Cr3Ge (Pm-3n): calculated and measured properties

Lattice constant a. Calculations give 4.528 Å with DFT-PBEsol, 4.546 Å with DFT-r2SCAN and 4.582 Å with DFT-PBE. Measurements give 4.625 Å (A15), 4.623 Å (β-W type), 4.61 Å (cubic) and 4.614 Å (β-W type).

Superconducting temperature. Calculations give 0.6 K with isotropic Eliashberg theory in PBEsol and 0.8 K with anisotropic Eliashberg theory in PBEsol. In the lab it is 1.2 K (A15, highest reported, composition may deviate from 3:1).

Band gap. Calculations give 0.00 eV with WC, 0.00 eV with SCAN, 0.00 eV with PW91, 0.00 eV with DFT (LDA), 0.00 eV with PBEsol+DMFT, 0.00 eV with DFT-r2SCAN, 0.00 eV with DFT-HSE06, 0.00 eV with DFT-PBEsol, 0.00 eV with MS2, 0.00 eV with EV93, 0.00 eV with LAK, 0.00 eV with DFT-PBE, 0.00 eV with AM05 and 0.00 eV with mBEEF. Experiment gives 0 eV (A15, a metal, no gap).

Density. Calculations give 7.43 g/cm³ with DFT-r2SCAN, 7.89 g/cm³ with DFT-PBE and 8.18 g/cm³ with DFT-PBEsol. Experiment gives 7.68 g/cm³ (cubic) and 7.28 g/cm³ (cubic).